DFT-HSE06 gives rock salt strontium oxide (space group Fm-3m) (remark: doubtful) a second-order elastic constant C12 of 49.70 GPa, a Poisson's ratio (Voigt–Reuss–Hill average) of 0.235 and a polycrystalline P-wave velocity of 5.843 km/s. As measured, it has a C12 of 42.5 GPa (single crystal, 240 K), a Poisson's ratio of 0.21 and a longitudinal speed of sound of 5.77 km/s (rock salt, polycrystal).
DFT-PBEsol predicts that tetragonal FeCo3 (space group I4/mmm) has a second-order elastic constant C12 of 190.0 GPa, a second-order elastic constant C13 of 195.3 GPa, a second-order elastic constant C33 of 306.1 GPa, a second-order elastic constant C44 of 147.9 GPa, a maximum site-projected spin moment of 2.513 μ_B and a Poisson's ratio (Voigt–Reuss–Hill average) of 0.310.
DFT-r2SCAN predicts that cubic RhCoHgAl (space group F-43m) (using the RhCoZnAl cell parameters) has a second-order elastic constant C12 of 312.9 GPa, a second-order elastic constant C44 of 114.0 GPa, a maximum site-projected spin moment of 0.630 μ_B, a Poisson's ratio (Voigt–Reuss–Hill average) of 0.400, a polycrystalline P-wave velocity of 5.761 km/s and an aggregate shear-wave velocity V_S of 2.350 km/s.
DFT-r2SCAN gives trigonal Fe2Al (space group P-3m1) a second-order elastic constant C12 of 99.48 GPa, a second-order elastic constant C13 of 54.21 GPa, a second-order elastic constant C33 of 369.9 GPa, a second-order elastic constant C44 of 77.03 GPa, a maximum site-projected spin moment of 2.562 μ_B and a Poisson's ratio (Voigt–Reuss–Hill average) of 0.271.